DFT results

Within DFT (PBEsol), hexagonal Mn4NbTi (P6_3mc, No. 186) is found to have a volumetric mass density of 8.02 g/cm³, a ΔE vs. competing phases of -1 meV atom⁻¹ and an electronic DOS g(EF) of 1.64 per eV per atom.

Within r2SCAN meta-GGA, tetragonal Ni2Sc5Sb (I4/mcm, No. 140) (spin polarization neglected) is found to have a volumetric mass density of 4.86 g/cm³, an E_coh of 4.55 eV atom⁻¹ and an electronic DOS g(EF) of 0.886 per eV per atom.

rhombohedral Bi4Se5 (R-3m, No. 166) was studied in r2SCAN+rVV10, where its volumetric mass density equals 7.66 g/cm³, its ΔE vs. competing phases equals 3 meV atom⁻¹, its E_coh equals 3.04 eV atom⁻¹ and its electronic DOS g(EF) equals 0.03 per eV per atom.

Within r2SCAN meta-GGA, orthorhombic CuNiZr (Cmcm, No. 63) (spin polarization neglected) is found to have a volumetric mass density of 8.02 g/cm³, an E_coh of 5.09 eV atom⁻¹ and an electronic DOS g(EF) of 0.533 per eV per atom.